Computed values

We ran LAK ΔSCF on r2SCAN geometries on an O atom (neighbours Zn at 1.93 Å (which has 4 O), Ga at 1.96 Å (4 O), In at 2.14 Å (5 O), In at 2.58 Å (6 O); 2.04 Å from the defect) at an O vacancy with one H 3.9 Å away (charge -1; as H on metal; the missing O was bonded to 1 In, 2 Ga and 1 Zn; the metals nearest to the vacant site are Ga at 1.8 Å, In at 2.0 Å, In at 2.2 Å, Zn at 2.5 Å and In at 3.2 Å) in a-In–Ga–Zn–O with cation ratio In:Ga:Zn = 1:2:1 (remark: not checked against measurements; a learned potential made the glass; the structure isn't a minimum in HSE06; metals trap two of the electrons, and in HSE06 such forms are almost never as stable as charge +1; without the cell's charged background, about 0.2 eV higher per unit of positive charge) and found that its O 1s core-level binding energy shift relative to the O average in the defect-free film is -1.01 eV. When AlN(0001) with every outermost Al singly capped (NH2:NH3 = 3:1), after adsorptive uptake of 6.0 HCl nm⁻² (1.00 nm² surface cell) is calculated with r2SCAN+rVV10 (remark: the polar slab has an unscreened field), the change in the vacuum level from the unmodified surface, with potentials aligned deep in the slab is 1.49 eV.